| formula | space group | system | functional | remark | substitutional energy [eV] |
|---|---|---|---|---|---|
| 2H-SnS2 | P-3m1 | V substituting for Sn, 1 in 9 | MACE-MPA-0+D3(BJ) (machine-learned potential) | - | -0.64 |
| PtNiCu3 | C2 | Pd substituting for Ni, 1 in 7 | HSE | doubtful: it includes the strain energy of another functional's geometry | -0.76 |
| LiH2OCl | Pmma, no. 51 | N substitutional on O, 1 in 8 | HSE | doubtful: it includes the strain energy of another functional's geometry | 4.47 |
| CdI2-type SiS2 | - | Fe substitutional on Si, 1 in 9 | HSE06+D3(BJ) | doubtful: it includes the strain energy of another functional's geometry | 1.36 |
| nine-layer rhombohedral BaRuO3 | - | Sn substitutional on Ru (site 2 of 2), 1 in 6 | OFR2 | doubtful: it includes the strain energy of another functional's geometry | -0.73 |
| Cr3Si | Pm-3n, no. 223 | In substitutional on Cr, 1 in 24 | DFT-LDA | doubtful: it includes the strain energy of another functional's geometry | 4.04 |
| MgCo3O6 | C2/m, no. 12 | Ni substitutional on Co (site 1 of 2), 1 in 9 | BEEF-vdW | doubtful: it includes the strain energy of another functional's geometry | 0.61 |
| cubic SrFeO3 | - | K substitutional on Sr, 1 in 8 | HSE | - | 4.83 |
| Ba2In5Ga3 | C222, no. 21 | Zn substitutional on In (site 2 of 4), 1 in 15 | vdW-DF2 | doubtful: it includes the strain energy of another functional's geometry | -0.07 |
| SrScSb | P4/nmm, no. 129 | Mg substitutional on Sc, 1 in 8 | PET-OMat-S (machine-learned potential) | - | 0.49 |
| AuCu4Sn | F-43m | Si substituting for Sn, 1 in 4 | HSE | - | 0.62 |
| Ni9Sn2Sb | P4/mmm, no. 123 | Fe substitutional on Ni (site 4 of 4), 1 in 36 | GGA-PBEsol | - | 0.67 |
| Sc2NbPt9 | P4/mmm | Ir substituting for Pt (site 2 of 4), 1 in 18 | rev-vdW-DF2 | doubtful: it includes the strain energy of another functional's geometry | 0.79 |
| Cd8S4SeTe3 | Pm, no. 6 | P substitutional on S (site 2 of 4), 1 in 8 | r²SCAN | - | 2.05 |
| Al2B3N5 | Imm2, no. 44 | Ga substitutional on B (site 2 of 2), 1 in 15 | MACE-MPA-0 (machine-learned potential) | - | 1.64 |
| ScCu4Al | F-43m | Zn substituting for Al, 1 in 4 | HSE | - | 0.51 |